First-principles data

Compound & Symmetry & System & Method & Remark & Result \\
\hline
AlSiCN & P3m1 & (11-20) surface, 6.2 Å film & HSEsol & doubtful: it includes the strain energy of another functional's geometry & γ$_{surf}$ 2.74 J/m2 \\
GaCr$_2$V$_2$Se$_8$(110) & #44 & film 15.1 angstroms in thickness & PBEsol+DMFT & - & largest screened d-shell local moment in the paramagnetic phase 3.199 μ_B; max. instantaneous d moment 3.447 μ_B \\
PdUSb$_2$ & #129 & Ga$_{\mathrm{Sb}}$ (4-fold site), 1 in every 16 substituted & r2SCAN & - & electronic DOS in a window of about ±0.4 eV centered on the Fermi energy 0.691 states/eV per atom; spin polarization P close to the Fermi level -0.72 %; total magnetization of the cell 1.277 μ_B; largest local magnetic moment (spin contribution) 2.409 μ_B \\
Cd3STe2 & P3m1 & (11-20) surface, 8.9 Å film & r2SCAN & - & ionization potential 5.73 eV \\
Ga$_2$Cu$_3$Y(10$\bar{1}$0) & #194 & film 3.5 angstroms in thickness & PBEsol & - & calculated band gap 0.00 eV \\
VNb$_2$S$_6$ & #8 & - & PBEsol & - & electronic DOS in a window of about ±0.4 eV centered on the Fermi energy 0.581 states/eV per atom; spin polarization P close to the Fermi level -13.42 %; largest local magnetic moment (spin contribution) 1.157 μ_B \\
CuPt$_2$Co(100) & #139 & film 5.7 angstroms in thickness & v2-sregTM & - & electronic DOS in a window of about ±0.2 eV centered on the Fermi energy 0.816 states/eV per atom; spin polarization P close to the Fermi level -33.60 %; largest local magnetic moment (spin contribution) 2.217 μ_B \\
FeWNb$_{14}$ & #123 & neutral V$_{\mathrm{Nb}}$ (site 4 of 5), 32-atom host supercell, chemical potentials taken from the elemental phases & HSE06 & doubtful: it includes the strain energy of another functional's geometry & defect formation enthalpy ΔH$_f$ 1.30 eV \\
Os$_2$YSi$_2$(100) & #139 & film 8.2 angstroms in thickness & r2SCAN & - & average nearest-neighbour interatomic distance 2.507 Å; slab thickness between the outermost nuclei 6.362 Å; closest atom–atom distance 2.344 Å \\
α-PbO$_2$(010) & - & film 11.9 angstroms in thickness & HSE06 & doubtful: it includes the strain energy of another functional's geometry & γ$_{surf}$ 0.94 J/m2 \\
ordered LaNiGe$_{0.5}$Si$_{0.5}$ & #187 & - & HISS & - & electronic DOS in a window of about ±0.2 eV centered on the Fermi energy 0.482 states/eV per atom \\
V3Se2 & I4/mmm & - & r2SCAN+D3(BJ) & - & volume 16.1 A^3/atom \\